Calculated properties

At the HSE level, substitutional rhodium on the niobium site in ζ-Nb2O5 (remark: a charge may not be stable) shows a zero-phonon line for electron capture in charge state -1 of 2.23 eV, a structural relaxation energy after a defect of charge -1 captures an electron of 0.95 eV, a mean energy of the phonons coupled to electron capture by a center of charge -1 of 79 meV, a lower bound on the Huang–Rhys factor S for electron capture in charge state -1 of 12.0, a classical electron capture barrier for charge state -1 of 0.43 eV and a peak photon energy emitted if electron capture by the -1 charge state is radiative of 1.28 eV.

At the PBEsol on r2SCAN+rVV10 geometries level, a free-standing HfO2 slab (parent phase: polar orthorhombic Pca21, orientation: (101), cation layers: 8) (bulk P ∥ c, 1×2 cell, 1 × [OH⁻(ads) on the +P face, H⁺(ads) on the −P face] per 73 Å² cell) (remark: not checked against measurements; includes the effect of the field from its faces' net charge; the bare film is only metastable) shows an energy of reaction of the pristine film with H2O, per charge pair formed on its faces (negative if exothermic) of -3.637 eV.

According to r2SCAN on r2SCAN+rVV10 geometries, a surface O atom (bonded to H and 2 Al, and to W of the adsorbate; donating 2 H bonds to O; 0.2 Å above the adsorbate-free surface's top heavy atom) beside the adsorbed product of the step W(CO)6 → W(CO)5* + CO on hydroxyl-terminated α-Al2O3(0001) at a bridging OH coverage of 15.3 nm⁻² (adsorbed at an areal density of 0.73/nm²) (remark: the product may have lower forms) has a Q_Bader of O (ground state) of -1.47 e and a Bader charge on core-ionised O, counting the hole's positive charge of -0.93 e.

At the HSE level, interstitial O near the interface of amorphous ZrO2 on amorphous Al2O3 (5.5 Å into the amorphous Al2O3 from interface 1, bonded to 2 Al + 1 O at charge 0, bonded to 4 Al at charge -2) (remark: one site in one model; a metastable level; includes a wider rearrangement of the stack; not converged with the cell's size; this method missed its lab check) shows a thermodynamic transition level ε(0/-1) relative to the valence band maximum of amorphous ZrO2 of 1.79 eV, a (0/-1) charge transition level below the CBM of amorphous ZrO2 of 3.28 eV, a thermodynamic transition level ε(0/-1) relative to the valence band maximum of amorphous Al2O3 of 1.65 eV and a (0/-1) charge transition level below the CBM of amorphous Al2O3 of 3.79 eV.

At the rev-vdW-DF2 level, the band of the W-O stretch of O bonded to Hf and W (one mode per cell) at the reacting site after the step HfCl4 → HfCl3* + Cl* on bare monoclinic WO3(001) (1.1 nm² cell) (remark: not checked against measurements; the product may have lower forms) shows an IR intensity per cell from the dynamic dipole normal to the surface of 81 km/mol.

According to B3LYP-D4/C-PCM, the second transition state in the aqueous oxidation of the Si-As bond of SiH2(OH)-AsH2 (a cluster model of arsenic-doped silicon) by H2SO5 (3 further explicit waters, etchant at 1 mol/L, its parts already together, multistep oxidation; at this point: Si-O forms and Si-As breaks) has a Si(central)–As(leaving) bond length of 2.447 Å, an unsigned wavenumber of the imaginary mode of 129 cm^-1, an interatomic distance r(Si-O) for the developing bond of 2.144 Å and an angle between the forming bond and the leaving-group bond of 77 degrees.

At the RPBE//rev-vdW-DF2 level, the reaction CH3CH(CH3)OH* → CH3CH(CH2)OH* + H* on Ir(111) precovered with 1.9 (MeCp) per nm² (1.61 nm² cell) (remark: the reactant is unbound in this method, so this means little) shows an Ea from the adsorbed reactant of 1.42 eV.

According to r²SCAN, B on Si's site next to Ga on Si's site in 4H-SiC [P63mc] (4H polytype, charge 0, on the Si site with 4 C at 1.89 to 1.90 Å, atom: C with 1 B at 1.63 Å, 2 Si at 1.89 Å and 1 Ga at 2.15 Å, 1.6 Å from the defect) has a QTAIM atomic charge of C in the ground state of -2.23 e.

At the r2SCAN+rVV10 level, the band of the umbrella of CH3 bonded to Hf (one mode per cell) at the reacting site after the step O-H* + HfCp2Me2 → O-Hf(C5H5)2Me* + CH4 on α-cristobalite SiO2(101) with 4.9 single silanols per nm² (1.6 nm² cell) (remark: such values missed their lab check in r2SCAN+rVV10; the product may have lower forms) shows a harm. freq. of 1153 cm^-1 and a harmonic frequency ω of the deuterated analog (D for H) of 891 cm^-1.

At the harmonic transition-state theory on rev-vdW-DF2 level, CH3CHCHN(CH3)CH3* → N(CH3)2* + CH3CHCH* on the Ni/Si-terminated NiSi(010) surface (b < a < c) (remark: this method missed its lab check on barriers) shows a log₁₀ of the forward rate constant kf (s⁻¹) at 200 °C of 7.2, a log₁₀ of the forward rate constant kf (s⁻¹) at 300 °C of 8.5, a log₁₀ of the forward rate constant kf (s⁻¹) at 400 °C of 9.3, a log10 of the site-normalized backward rate constant in s⁻¹ at unit coverages, 300 °C of 2.0 and a common logarithm of the reaction probability per molecule striking the surface from the gas at 300 °C of 0.0.

According to RPBE//rev-vdW-DF2, the elementary step CH3CH2I* → CH3CHI* + H* on Cl-covered Mo(110) with 8.9 preadsorbed Cl atoms per nm² (slab cell with a surface area of 1.12 nm²) (remark: the layer rearranges into a higher form than its reference, and a lower one may exist) has an Ea,rev (from separately adsorbed products) of 0.31 eV and a transition-state energy referenced to the vapor-phase reactant of 3.23 eV.

According to HSE06-D3(BJ)//r2SCAN+rVV10, the etch step (*Si)2(*SiH)Si• + HBr(g) → (*Si)2(*SiH)SiBr + H(g) (the dangling bond taking Br from HBr) on (2×1)-reconstructed Si(100) surface with each dimer atom capped by a single H (A_cell = 1.18 nm²) (remark: its k-points omit Γ, so the gap may be too wide) has a lowest unoccupied energy level of the slab relative to vacuum after the reaction step and removal of any gaseous product of -3.61 eV.

According to CCSD(T)//ωB97X-D3(BJ), the protonolysis reaction WF3I3(g) + HI(g) → WF2I4(g) + HF(g) (remark: the same calculation in ωB97M-V missed its lab check on transition metals' reaction enthalpies) has a H(products) − H(reactants) at 298 K of 11.7 kJ mol⁻¹.

At the LAK on r2SCAN geometries level, a Ga atom (bonded to 5 O; 3.32 Å from the defect) at an O vacancy with one H 2.5 Å away (charge -1; as H on metal; the missing O was bonded to 3 Ga; the metals nearest to the vacant site are Ga at 1.1 Å, Ga at 1.6 Å, Ga at 2.5 Å, Ga at 3.1 Å and Ga at 3.4 Å) in Ga2O3 (amorphous) (remark: such values missed their lab check; a learned potential made the glass; metals trap two of the electrons) shows a gallium-71 quadrupolar coupling C_Q of -15.1 MHz.

According to r²SCAN, an O atom (bonded to 3 Ga; 2.10 Å from the defect) at an O vacancy (charge 0; the missing O was bonded to 1 In and 2 Ga; nearest metals Ga at 1.6 Å, In at 1.7 Å, Ga at 1.9 Å, Ga at 3.0 Å and Ga at 3.4 Å) in amorphous In-Ga oxide (In:Ga = 1:2) (remark: such values missed their lab check; a learned potential made the glass) has a ¹⁷O NMR quadrupolar coupling parameter C_Q of 4.78 MHz and a quadrupolar asymmetry parameter ηQ of 0.40.

According to DD-r2SCAN, La on Zr's site next to Sr on Hf's site in HfZrO4 [Pc] (an ordered alloy, in its lowest form at each charge) (remark: the supercell may bias an open shell's anisotropy; not checked against measurements) has a lowest eigenvalue of the elastic dipole tensor in charge state 0 (positive for lattice expansion) of 28.3 eV, a second-largest principal component of the elastic dipole tensor for charge state 0 (positive if the defect expands the lattice) of 42.3 eV and an elastic dipole tensor, max. principal value (q = 0, > 0 for expansion) of 50.0 eV.

At the r2SCAN+rVV10//rev-vdW-DF2 level, the reaction Ru(PhEt)(chd)* → Ru(cyclo[CH2CHCHCHCHCH])(PhEt)* + H* on Ru(10-15) precovered with 5.9 NH per nm² (1.69 nm² cell, PhEt: ethylbenzene, chd: 1,3-cyclohexadiene) (remark: the same calculation in rev-vdW-DF2 missed its lab check on clean surfaces' barriers; the barrier may be far too high, as the path may not begin at the reactant's lowest pose; the layer rearranges into a higher form than its reference, and a lower one may exist; the search may have missed a lower arrangement of the layer; the barrier may be too low, as DFT didn't follow the whole path; the clean surface was searched harder than the layer) shows a difference in gas-referenced transition-state energy between the covered and clean surfaces (covered − clean) of 3.11 eV.

According to harmonic transition-state theory on RPBE//rev-vdW-DF2, the elementary step MoO2Br2* → MoOBr2* + O* on the Si termination of Mo3Si(110) at 7.4 nm⁻² Br precoverage (slab cell with a surface area of 1.35 nm²) (remark: the layer rearranges into a higher form than its reference, and a lower one may exist; any barrier to entering the layer is left out; no saddle, and the path may rise further; may be too fast, as any rise to the separated fragments isn't counted) has a log10 of the reactive sticking coefficient at 300 °C, neglecting site blocking by the layer of -33.5.

According to HSE, the strontium-vacancy pair (Sr_{Zr}–V_{O}) in monoclinic ZrO2 (charge +1, spin 1/2, on the O site with 3 Zr at a mean 2.09 Å, about C1 symmetry, nucleus: Sr with 7 O at 2.29 to 3.01 Å, part of the defect, 4.24 Å from the atom with the most spin) (remark: this charge is never the stable one; the isotropic part lacks core polarization) has a strontium-87 Fermi-contact hyperfine coupling of -3.31 MHz and an axial hyperfine constant b(⁸⁷Sr) (with A∥ = a + 2b) of -1.58 MHz.

At the ωB97X-D3(BJ) level, the protonolysis reaction GeClI3(g) + HI(g) → GeI4(g) + HCl(g) shows a d(Ge-Cl) for the reacting bond of reactant 1 of 2.13 Å, a MBO of the reacting Ge–Cl bond in reactant 1 of 1.07, a Hirshfeld atomic charge on germanium in reactant 1 of 0.26 e, a separation between the H and I atoms of the second reactant's reacting bond of 1.61 Å and a Mayer bond index for the H-I bond that reacts in the second reactant of 0.99.

According to r²SCAN, P substituting for Ir at the coincidence interface of IrAl(110) with O-terminated α-quartz SiO2(0001) (one solute atom per 1.27 nm², matched at 10:6 surface cells, rotated by 0°, SiO2 strained by 1.4% and -0.6%) (remark: not checked against measurements; an idealized interface, with no sites tried inside the SiO2; the partner has distorted; the host has moments that may be an artifact) has a solute binding energy at the most stable site relative to a substitutional site in bulk IrAl, negative if bound of -5.47 eV.

According to transition-state theory on r2SCAN+rVV10, the etch step COF2(g) → COF (on 1 N) + F (on 1 Si) (COF2 breaking its C-F bond) on pristine β-Si3N4(10-10) (A_cell = 1.32 nm²) (remark: not checked against measurements; a higher saddle may lie on the way; a lower path may exist) has a log10(r/s⁻¹) for barrier crossing per vacant site from the gas at 1 Torr and 250 °C of 3.1, a log10(r/s⁻¹) for barrier crossing per vacant site from the gas at 1 Torr and 600 °C of 2.5, a log10(k/s⁻¹) for barrier crossing from the adsorbed state at 25 °C of 0.6, a log10(k/s⁻¹) for barrier crossing from the adsorbed state at 250 °C of 5.8 and a log10(k/s⁻¹) for barrier crossing from the adsorbed state at 600 °C of 8.6.

According to CCSD(T)//ωB97X-D3(BJ), the gas-phase dissociative electron attachment e⁻ + SnCl2(OiPr) → SnCl2 + OiPr⁻ (remark: not checked against measurements) has a 0 K thermochemical limit for the reaction of -0.34 eV.

At the DD-PBE0 on HSE06 geometries level, the silver-gallium pair (Ag_{Zn}–Ga_{Zn}) in ZnO (charge +1, spin 1/2, about C1 symmetry, nucleus: O with 4 Zn at 1.97 to 2.02 Å, 3.04 Å from the atom with the most spin) shows an a_iso(¹⁷O) of -8.74 MHz, a ¹⁷O anisotropic hfi parameter (A∥ − a)/2 of -2.42 MHz, an electric quadrupole interaction constant eQV_zz/h of O-17 of 0.30 MHz and a local spin population from Voronoi analysis of 0.015 electrons.

According to HSE, Cl interstitial near the amorphous Al2O3/amorphous InGaZnO4 interface (a-InGaZnO4, distance to interface 1 = 0.9 Å, q = +1: bonds to 1 Ga + 1 Zn, q = -1: bonds to 1 Ga + 1 Zn) (remark: one site in one model; a metastable level; the glass itself may hold the carrier; includes a wider rearrangement of the stack; involves a charge at which the stack's own anions bond to each other; the defect moves or rebonds away from this site; this method missed its lab check) has a thermodynamic transition level ε(+1/0) relative to the valence band maximum of amorphous InGaZnO4 of 1.68 eV, a (+1/0) charge transition level below the CBM of amorphous InGaZnO4 of 0.94 eV, a thermodynamic transition level ε(+1/0) relative to the valence band maximum of amorphous Al2O3 of 1.28 eV and a (+1/0) charge transition level below the CBM of amorphous Al2O3 of 4.15 eV.

According to RPBE//rev-vdW-DF2, Al(dmap)I2 adsorbed on Al/Cu-terminated η2-CuAl(001) (axes b < c < a) (dmap: 1-dimethylamino-2-propoxide) (remark: the same calculation in rev-vdW-DF2 missed its lab check; some starts fell apart, so it may be short-lived) has an adsorption energy ΔE_ads (exothermic negative) of -0.72 eV and a formation energy relative to Al(s), CH4(g), H2O(g), NH3(g), HI(g) and H2(g) of 1.65 eV.

At the harmonic transition-state theory on r2SCAN+rVV10//rev-vdW-DF2 level, the reaction Al(N(CH3)2)Cl2* → AlCl2* + N(CH3)2* on Al/Cu-terminated θ-CuAl2(101) (remark: the same calculation in rev-vdW-DF2 missed its lab check on barriers) shows a log₁₀ of the forward rate constant kf (s⁻¹) at 200 °C of 6.8, a log₁₀ of the forward rate constant kf (s⁻¹) at 300 °C of 7.9, a log₁₀ of the forward rate constant kf (s⁻¹) at 400 °C of 8.7, a log10 of the site-normalized backward rate constant in s⁻¹ at unit coverages, 300 °C of 11.3 and a common logarithm of the reaction probability per molecule striking the surface from the gas at 300 °C of 0.0.

At the B3LYP-D4/C-PCM level, the first intermediate in the aqueous cleavage of the Al-O bond of Al(OH)2(H2O)-OSi(OH)3 (a cluster model of a silicate of Al) by NH3 (3 further explicit waters, etchant at 1 mol/L, a path on which the metal first binds the new group; at this point: with the bond whole and a new group other than water on the metal) shows an angle θ between the newly formed bond and the bond to the leaving group (LG) of 91 degrees.

According to HSE06-D3(BJ)//r2SCAN+rVV10, the ligand transfer O* + Hacnac → O-H* + acnac* (acnac = 4-iminopent-2-en-2-olate), which hands acnac to a top Mg atom (originally bonded to 5 O) on clean MgO(100) (1.41 nm² slab cell) (remark: not checked against measurements) has an adsorption energy before reaction (negative if bound) of -1.29 eV and a ΔE_rxn (reactants at infinite separation → product, lowest-energy surface found) of -1.16 eV.

At the LC-ωPBE-D3(BJ)/SMD//B3LYP-D4 level, H2O2-mediated oxidation of the Si-Si bond of SiH3-SiH3 (cluster model for Si) in water (4 additional explicit water molecules, 1 M etchant, stepwise oxidation, alternative to the lowest pathway found) (remark: this method missed its lab check) shows an activation free energy at 25 °C (largest rise from the reactants or any earlier minimum) of 146.2 kJ mol⁻¹.

According to r2SCAN-D4//ωB97X-D3(BJ), an intermediate of the gas-phase ligand exchange Zr(CH3)2F2 + Al(CH3)3 → Zr(CH3)3F + Al(CH3)2F (singlet, with both the old and the new bonds) (remark: not checked against measurements) has a relative enthalpy at 298 K (vs. separated reactants) of -82.4 kJ mol⁻¹.

At the optB88-vdW//rev-vdW-DF2 level, the dissociation of adsorbed SiCl4 into adsorbed SiCl3 and adsorbed Cl on the Si-terminated (111) surface of CoSi2 precovered with 9.0 Cl per nm² (slab cell with a surface area of 1.12 nm²) (remark: the same calculation in rev-vdW-DF2 missed its lab check on clean surfaces' barriers; the surface itself rearranges; the barrier may be too high, as the path starts above the reactants' lowest state; the saddle has no imaginary mode on a rigid slab; the layer rearranges into a higher form than its reference, and a lower one may exist; may include a further rebuilding of the surface; the saddle is mainly another motion than the bond's breaking) shows an Ea from the adsorbed reactant of 2.93 eV.